{"formula": "Na4AuCuP2", "sg": "C2/m", "case": "-1.5% biaxial strain in the (100) plane", "xc": "DFT (PBE)", "unit-cell parameter a [angstrom]": 7.005, "lattice constant b [angstrom]": 8.600, "c-axis lattice parameter [angstrom]": 5.424, "volumetric mass density [g/cm^3]": 4.213, "average distance from each atom to its closest neighbor [angstrom]": 2.613, "min. P–1NN distance [angstrom]": 2.258}
{"formula": "cubic perovskite strontium hafnate", "case": "at 12 GPa", "xc": "DFT (PBE)", "unit-cell parameter a [angstrom]": 4.057, "volumetric mass density [g/cm^3]": 7.813, "average distance from each atom to its closest neighbor [angstrom]": 2.196, "mean distance between the hafnium site and the 6 closest atoms [angstrom]": 2.028, "observed": "SrHfO3 (orthorhombic perovskite, Pnma) at ambient pressure: density 7.6 g/cm³; SrHfO3 (perovskite, Pm-3m) at ambient pressure: a = 4.08 Å (cubic perovskite cell)"}
{"formula": "PtTaSe4", "sg": "P2/m", "case": "at 3 GPa", "xc": "PBE+D3(BJ)", "unit-cell parameter a [angstrom]": 5.525, "lattice constant b [angstrom]": 3.590, "c-axis lattice parameter [angstrom]": 6.184, "volumetric mass density [g/cm^3]": 9.368, "average distance from each atom to its closest neighbor [angstrom]": 2.546, "min. Ta–1NN distance [angstrom]": 2.549}
{"formula": "GaCuAsCl", "sg": "Cc", "case": "+0.75% uniaxial strain along [010]", "xc": "DFT (PBE)", "unit-cell parameter a [angstrom]": 8.500, "lattice constant b [angstrom]": 7.959, "c-axis lattice parameter [angstrom]": 7.018, "volumetric mass density [g/cm^3]": 4.154, "average distance from each atom to its closest neighbor [angstrom]": 2.347, "min. Cl–1NN distance [angstrom]": 2.311}
{"formula": "HfCe2O6", "sg": "Immm", "xc": "DFT (PBEsol)", "unit-cell parameter a [angstrom]": 3.745, "lattice constant b [angstrom]": 5.275, "c-axis lattice parameter [angstrom]": 11.14, "volumetric mass density [g/cm^3]": 8.371, "average distance from each atom to its closest neighbor [angstrom]": 2.225, "min. O–1NN distance [angstrom]": 2.185}
{"formula": "MoTi4CN4", "sg": "Imm2", "case": "+1.5% uniaxial strain along [010]", "xc": "DFT (PBE)", "unit-cell parameter a [angstrom]": 3.006, "lattice constant b [angstrom]": 4.334, "c-axis lattice parameter [angstrom]": 15.17, "volumetric mass density [g/cm^3]": 5.973, "average distance from each atom to its closest neighbor [angstrom]": 2.123, "min. Mo–1NN distance [angstrom]": 2.160}
{"formula": "VTaO5", "sg": "I4mm", "case": "at 4 GPa", "xc": "DFT (PBEsol)", "unit-cell parameter a [angstrom]": 5.078, "c-axis lattice parameter [angstrom]": 8.994, "volumetric mass density [g/cm^3]": 4.466, "average distance from each atom to its closest neighbor [angstrom]": 1.784, "min. O–1NN distance [angstrom]": 1.734, "d_max from O to its first coordination shell [angstrom]": 1.912}
{"formula": "GaBNAs", "sg": "P-6m2", "case": "at 2 GPa", "xc": "r2SCAN+D3(BJ)", "unit-cell parameter a [angstrom]": 3.254, "c-axis lattice parameter [angstrom]": 7.023, "volumetric mass density [g/cm^3]": 4.368, "average distance from each atom to its closest neighbor [angstrom]": 1.879, "min. B–1NN distance [angstrom]": 1.879, "d_max from B to its first coordination shell [angstrom]": 1.879}
{"formula": "Re7Mo3", "sg": "P3m1", "xc": "DFT (PBEsol)", "unit-cell parameter a [angstrom]": 2.752, "c-axis lattice parameter [angstrom]": 22.68, "volumetric mass density [g/cm^3]": 17.77, "average distance from each atom to its closest neighbor [angstrom]": 2.716, "min. Mo–1NN distance [angstrom]": 2.752, "d_max from Mo to its first coordination shell [angstrom]": 2.896}
{"formula": "Ga2Mn3V3N2", "sg": "P-4m2", "case": "-1% biaxial strain in the (110) plane", "xc": "DFT (PBE)", "unit-cell parameter a [angstrom]": 3.876, "c-axis lattice parameter [angstrom]": 7.649, "volumetric mass density [g/cm^3]": 7.012, "average distance from each atom to its closest neighbor [angstrom]": 2.071, "min. Ga–1NN distance [angstrom]": 2.658, "d_max from Ga to its first coordination shell [angstrom]": 2.788}
{"formula": "ReTiS3Se", "sg": "P3m1", "xc": "PBE+D3(BJ)", "unit-cell parameter a [angstrom]": 3.297, "c-axis lattice parameter [angstrom]": 11.77, "volumetric mass density [g/cm^3]": 6.134, "average distance from each atom to its closest neighbor [angstrom]": 2.422}
{"formula": "FeLuC4", "sg": "I4/mmm", "xc": "DFT (PBE)", "unit-cell parameter a [angstrom]": 7.167, "c-axis lattice parameter [angstrom]": 8.364}
{"formula": "VLaLiAs2", "sg": "Pmmm", "case": "+2.4% biaxial strain in the (100) plane", "xc": "DFT (PBEsol)", "unit-cell parameter a [angstrom]": 3.984, "lattice constant b [angstrom]": 4.225, "c-axis lattice parameter [angstrom]": 5.868, "volumetric mass density [g/cm^3]": 5.827, "average distance from each atom to its closest neighbor [angstrom]": 2.684, "min. As–1NN distance [angstrom]": 2.527}
{"formula": "DyCuMnSn2", "sg": "P4/nmm", "xc": "DFT (PBE)", "unit-cell parameter a [angstrom]": 4.338, "c-axis lattice parameter [angstrom]": 11.25}
{"formula": "Ru3Co5", "sg": "Pmm2", "case": "-3% biaxial strain in the (010) plane", "xc": "DFT-LDA", "unit-cell parameter a [angstrom]": 3.413, "lattice constant b [angstrom]": 5.145, "c-axis lattice parameter [angstrom]": 4.833, "volumetric mass density [g/cm^3]": 11.70, "average distance from each atom to its closest neighbor [angstrom]": 2.346, "min. Co–1NN distance [angstrom]": 2.318}
{"formula": "YSc2N3", "sg": "I4/mmm", "xc": "DFT (PBE)", "unit-cell parameter a [angstrom]": 3.308, "c-axis lattice parameter [angstrom]": 13.93, "volumetric mass density [g/cm^3]": 4.811, "average distance from each atom to its closest neighbor [angstrom]": 2.233}